Simulation summary

| Formula | Symmetry | Case | Theory | Remark | Result | observed |
|---|---|---|---|---|---|---|
| Ta$_2$WO$_6$ | P4$_2$/mnm | - | PET-OMat-S (machine-learned potential) | doubtful: it relaxed to a cell whose proportions differ from the given one's by over 8% | average volume per atom 12.3 Å3/atom | - |
| ordered GeS$_{0.25}$Se$_{0.75}$ | P2$_1$/m | - | rVV10 | without LO-TO splitting | highest-frequency Γ mode without LO–TO splitting 271 cm^-1 | - |
| SrPdGa$_4$ | Cmcm | - | HSE06 hybrid DFT | - | formation energy per atom -0.54 eV atom⁻¹ | - |
| Ni$_6$SiS$_2$ | I4mm | neutral Ni-on-Si antisite ($\mathrm{Ni_{Si}}$), 36-atom cell, from the pure elements | DFT (PBEsol) | - | ΔE$_f$ 2.32 eV | - |
| MgH$_2$OCl$_2$(001) | Pnma | 16.9 Å film | r2SCAN meta-GGA | - | electron affinity (EA) 3.25 eV | - |
| LiHfZrN$_3$ | C2/m | - | r2SCAN meta-GGA | doubtful | electron effective mass 0.65 m_0 | - |
| CuNbO$_3$ | P$\bar{1}$ | Cu-site Zn ($\mathrm{Zn_{Cu}}$), 1 in 6 | GW (G0W0@r2SCAN) | - | theoretical largest E$_g$ near the Fermi energy 0.934 eV; theoretical occupied-unoccupied gap 0.934 eV | undoped CuNbO3 (C2/m): band gap 2.0 eV (approximate value) |
| Cs$_3$LaI$_6$ | P4$_2$/m | I-site Se ($\mathrm{Se_{I}}$) (5-fold site), 1 in 24 | HSE06 hybrid DFT | - | unit-cell edge length a 10.79 angstrom; unit cell dimension c 8.993 angstrom; mean distance between the dopant and the closest atom 2.920 angstrom; change in average atomic volume 0.830 % | - |